crystal, symmetry, case, functional, remark, surface formation energy [J m⁻²]
(111) Hf₃OSc surface, Pm3̄m, -, DFT (r2SCAN), -, 1.55
(011̄2) BiCuTe₂ surface, P3m1, -, r2SCAN+rVV10, -, 0.39
(112̄3) Rh₃Sm₂Zn surface, R3̄m, -, DFT (r2SCAN), -, 1.54
(110) NTi₄Zn₂ surface, Fd3̄m, -, r2SCAN+rVV10, -, 2.36
(100) Ga₂₆N₂₇Sb surface, Fm3̄m, -, DFT (r2SCAN), -, 1.04
(001) O₄VZn₂ surface, P4₁22, -, DFT (r2SCAN), -, 0.99
KAu2Sn, Pnma, (101) surface, DFT (r2SCAN), -, 0.34
(211̄) Ba₂O₉V₃ surface, P2₁, -, r2SCAN+U+rVV10, may be polar, 0.79
(101̄0) Ag₄BaMg₆ surface, P6̄m2, -, DFT (r2SCAN), -, 0.70
(152̄) C₂V₅ surface, C2/m, -, DFT (r2SCAN), -, 3.09
(221) CdCu₂SeSiTe₃ surface, Cm, -, r2SCAN+rVV10, -, 0.51
(110) Cu₂RhZr surface, I4/mmm, -, r2SCAN+rVV10, -, 2.34